Computed values

When the gas-phase reaction MoOF4 + Si(OOH)(OSiH3)3 → MoO(OOSi(OSiH3)3)F3 + HF (second reactant: a molecular model of a hydroperoxide; surface modeled: silica) is calculated with ωB97X-D3(BJ), the Mo–F interatomic distance for the bond that reacts in the first reactant is 1.84 Å, the Mayer bond order of the reacting Mo-F bond in the first reactant is 0.90, the Hirshfeld stockholder charge of the first reactant's molybdenum atom is 1.13 e, the reacting H-O bond distance in reactant 2 is 0.97 Å and the Mayer bond order of the reacting H-O bond in the second reactant is 0.96.

We ran ωB97X-D3(BJ) on the post-reaction complex of the ligand exchange MoOF4 + Si2H6 → MoH(O)F3 + SiH3SiH2F in the gas phase (spin multiplicity 1) and found that its scissile Mo–F bond distance is 2.52 Å, its Mo-F Mayer bond order (bond broken by the reaction) is 0.15, its scissile Si–H bond distance is 4.06 Å, its Si-H Mayer bond order (bond broken by the reaction) is 0.00, its Mo-H internuclear distance for the bond formed in going from reactants to products is 1.68 Å and its Mayer bond order (MBO) of the Mo–H bond created during the reaction is 0.92.